Calculated properties

Task: estimate the RPBE//rev-vdW-DF2 result for the elementary step CF<sub>3</sub>CHO* → CF<sub>3</sub>CO* + H* on I-covered Ir(111) with 2.9 preadsorbed I atoms per nm² (in-plane cell area 1.03 nm²) (remark: not checked against measurements).
Answer: reaction energy E<sub>rxn</sub>, non-interacting separate adsorbates -0.42 eV

Task: estimate the r2SCAN+rVV10 result for the reaction C2H5* + H* → C2H6(g) (recombinative desorption) at two top atoms that face each other across a trough (Al-C2H5 and N-H) on otherwise clean AlN(10-10) (1.23 nm² cell) (remark: not checked against measurements; the initial surface has a lower form).
Answer: E(separated products) − E(initial state) 1.10 eV

Q: What does optB88-vdW//rev-vdW-DF2 give for the reaction CuI* + H* → Cu* + HI* on Al-terminated θ-CuAl2(001) precovered with 19.2 H per nm² (in-plane cell area 1.46 nm²) (remark: this method puts whole depositions too far uphill; the surface itself rearranges)?
A: The reaction energy E<sub>rxn</sub>, non-interacting separate adsorbates is 1.48 eV.

Q: What does rev-vdW-DF2 give for the dissociation of adsorbed SiCl<sub>2</sub>F<sub>2</sub> into adsorbed SiCl<sub>2</sub>F and F on Ni/Si-terminated NiSi(010) (b < a < c setting) (remark: not checked against measurements)?
A: The reaction energy E<sub>rxn</sub>, non-interacting separate adsorbates is -0.95 eV.

Q: What does optB88-vdW//rev-vdW-DF2 give for Ta(CH<sub>3</sub>OH)(CH<sub>3</sub>O)<sub>3</sub>(NH<sub>2</sub>)* dissociation into Ta(CH<sub>3</sub>O)<sub>3</sub>(NH<sub>2</sub>)* + CH<sub>3</sub>OH* on the nitrogen-terminated (10-11) surface of ε-TaN (remark: this method puts whole depositions too far uphill)?
A: The reaction energy E<sub>rxn</sub>, non-interacting separate adsorbates is -0.87 eV.

Task: estimate the HSE06-D3(BJ)//r2SCAN+rVV10 with a CCSD(T) cluster correction result for the reaction O-H* + O-In(OH)2* → (O)2In(OH)* + H2O (condensation; following O-H* + InMe3 → O-InMe2* + CH4 and then O-InMe2* + H2O → O-InMe(OH)* + CH4 and then O-InMe(OH)* + H2O → O-In(OH)2* + CH4; the grafted In is bonded to one O and one OH of the surface) on OH-terminated amorphous SiO<sub>2</sub> (4.1 OH nm⁻²) (in-plane supercell area of 1.45 nm²) (remark: not checked against measurements; one patch of a glass that a learned potential made).
Answer: E(separated products) − E(initial state) 0.95 eV, energy change to the adsorbed products, before desorption 0.08 eV and desorption energy of the gaseous byproduct 0.87 eV

Task: estimate the RPBE//rev-vdW-DF2 result for the reaction H2O* → OH* + H* on Si-terminated IrSi(011) (axes b < a < c) precovered with 15.3 Si per nm² (1.57 nm² cell) (remark: not checked against measurements; the surface itself rearranges; the layer is metastable).
Answer: reaction energy E<sub>rxn</sub>, non-interacting separate adsorbates -1.73 eV

Q: What does r2SCAN+rVV10//rev-vdW-DF2 give for Al(CH<sub>3</sub>)<sub>3</sub>_ads + MoF<sub>6</sub>_ads → Al(CH<sub>3</sub>)<sub>3</sub>F_ads + MoF<sub>5</sub>_ads over Mo(111) (remark: this method puts whole depositions too far uphill)?
A: The reaction energy E<sub>rxn</sub>, non-interacting separate adsorbates is -1.18 eV.

Q: What does RPBE//rev-vdW-DF2 give for SiH<sub>2</sub>SiH<sub>2</sub>(ad) → 2 SiH<sub>2</sub>(ad) on Si-terminated Mo<sub>3</sub>Si(110), precovered with 17.7 F per nm² (in-plane cell area 1.35 nm²) (remark: not checked against measurements; the surface itself rearranges; only a state on top of the layer, and a chemisorbed one may have been missed; the layer rearranges into a higher form than its reference, and a lower one may exist; an adsorbed state may be short-lived)?
A: The reaction energy E<sub>rxn</sub>, non-interacting separate adsorbates is 1.70 eV.

Task: estimate the RPBE//rev-vdW-DF2 result for the reaction Rh(Cp)* → Rh(cyclo[CCHCHCHCH])* + H* on Al/Rh-terminated RhAl(110) precovered with 3.0 Cl per nm² (in-plane cell area 1.01 nm²) (remark: this method puts whole depositions too far uphill).
Answer: reaction energy E<sub>rxn</sub>, non-interacting separate adsorbates 0.86 eV

Task: estimate the RPBE//rev-vdW-DF2 result for the elementary step CH<sub>3</sub>OH* → CH<sub>2</sub>OH* + H* on Cl-covered Rh(211) with 5.6 preadsorbed Cl atoms per nm² (in-plane cell area 1.07 nm²) (remark: not checked against measurements).
Answer: reaction energy E<sub>rxn</sub>, non-interacting separate adsorbates 0.41 eV

Q: What does rev-vdW-DF2 give for the reaction Mo(HBr)(NH)Br* → Mo(NH)Br* + HBr* on Mo/N-terminated β-Mo2N(001) (remark: this method puts whole depositions too far uphill; the program warned about an electronic state)?
A: The reaction energy E<sub>rxn</sub>, non-interacting separate adsorbates is -0.20 eV.

Q: What does RPBE//rev-vdW-DF2 give for the reaction Al(CH3)3I* → Al(CH3)3* + I* on Al/Cu-terminated η2-CuAl(001) (axes b < c < a) (remark: this method puts whole depositions too far uphill)?
A: The reaction energy E<sub>rxn</sub>, non-interacting separate adsorbates is -0.25 eV.

Q: What does r2SCAN+rVV10//rev-vdW-DF2 give for the elementary step Si<sub>2</sub>H<sub>6</sub>* → SiH<sub>3</sub>SiH<sub>2</sub>* + H* on O-covered Ru(10-15) with 8.9 preadsorbed O atoms per nm² (in-plane cell area 1.35 nm²) (remark: not checked against measurements; it may split as it lands; the layer rearranges into a higher form than its reference, and a lower one may exist; an adsorbate has partly split; an adsorbed state may be short-lived; the search may have missed a lower arrangement of the layer)?
A: The reaction energy E<sub>rxn</sub>, non-interacting separate adsorbates is -1.41 eV.

Task: estimate the rev-vdW-DF2//r2SCAN+rVV10 result for the reaction GeH3SiH3(g) → GeH2SiH3* + H* (dissociative adsorption) at facing atoms of two dimer rows (bare Si and bare Si) on (2×1) Si(001) at zero adsorbate coverage (in-plane supercell area of 2.36 nm²) (remark: not checked against measurements; a state with two lone dangling bonds may have a lower, spin-polarized form).
Answer: reaction energy relative to the separated reactants -2.07 eV

Task: estimate the r2SCAN+rVV10 result for the reaction H* + H* → H2(g) (recombinative desorption) at two top atoms that face each other across a trough (In-H and N-H) on otherwise clean InN(10-10) surface (A = 1.61 nm² per surface cell) (remark: not checked against measurements).
Answer: ΔE to the non-interacting products (reaction energy) 1.63 eV, ΔE<sub>r</sub> to the adsorbed product state, prior to desorption 1.48 eV and desorption energy E<sub>des</sub> (gaseous product) 0.15 eV

Q: What does r2SCAN+rVV10//rev-vdW-DF2 give for the reaction AlH(Cp)* → Al(Cp)* + H* on Al-terminated Ni2Al3(10-11) (remark: this method puts whole depositions too far uphill)?
A: The reaction energy E<sub>rxn</sub>, non-interacting separate adsorbates is 0.00 eV.

Q: What does r2SCAN on r2SCAN+rVV10 geometries give for the reaction Al-O + H2 → Al-H + H-O of one molecule with one Al-O bond in Al<sub>3</sub>O<sub>3</sub>N (amorphous) (single 1.9 Å bond picked for low TS energy, attacked Al 5-fold coordinated by O, leaving O 3-fold coordinated by Al with its other bonds at 122° and 145° to this one) (remark: the same calculation in r2SCAN+rVV10 missed its lab check on reaction energies; a learned potential made the glass; the search is unsure in glasses with a metal; the molecule falls apart with no barrier)?
A: The ΔE<sub>rxn</sub> (vs. free molecule + empty glass, negative = favourable) is 1.08 eV.

Q: What does rev-vdW-DF2 give for the step in which adsorbed TiCl<sub>4</sub> and adsorbed SiI<sub>3</sub> react to give adsorbed TiCl<sub>3</sub> and adsorbed SiClI<sub>3</sub> on Si/Ti-terminated Ti<sub>5</sub>Si<sub>3</sub>(0001) (remark: this method puts whole depositions too far uphill; the program warned about an electronic state; an adsorbed state has a lower form, perhaps behind a barrier; a pose with a barely broken bond is lower)?
A: The reaction energy E<sub>rxn</sub>, non-interacting separate adsorbates is 1.22 eV.

Task: estimate the rev-vdW-DF2 result for RuCl₂(CO)₂* dissociation into RuCl₂(CO)* and CO* on the Al/Ru-terminated RuAl(110) surface (remark: this method puts whole depositions too far uphill).
Answer: reaction energy E<sub>rxn</sub>, non-interacting separate adsorbates 0.00 eV

Task: estimate the optB88-vdW//rev-vdW-DF2 result for the reaction Hf(NH2)Cp2Cl2* → HfCp2(NH)Cl2* + H* on Hf/N-terminated HfN(100) (remark: this method puts whole depositions too far uphill; an adsorbate's ring lies on the surface, and has nearly left its metal).
Answer: reaction energy E<sub>rxn</sub>, non-interacting separate adsorbates -0.07 eV

Q: What does RPBE//rev-vdW-DF2 give for scission of Al(CH<sub>3</sub>)Br* into AlBr* and CH<sub>3</sub>* on Al-terminated ZrAl<sub>3</sub> (110) in the D0₂₃ (ZrAl3-type) structure (remark: this method puts whole depositions too far uphill)?
A: The reaction energy E<sub>rxn</sub>, non-interacting separate adsorbates is 0.32 eV.

Q: What does optB88-vdW//rev-vdW-DF2 give for the reaction AlH(Me-amd)* → Al(Me-amd)* + H* on Ni(111) (Me-amd: N,N'-dimethylacetamidinate) (remark: this method puts whole depositions too far uphill)?
A: The reaction energy E<sub>rxn</sub>, non-interacting separate adsorbates is -0.65 eV.

Task: estimate the RPBE//rev-vdW-DF2 result for decomposition of adsorbed CCHCHC(O)CCHCHC to adsorbed CCHCHCO and adsorbed CCHCHC on the Pt(111) surface (remark: not checked against measurements).
Answer: reaction energy E<sub>rxn</sub>, non-interacting separate adsorbates -0.71 eV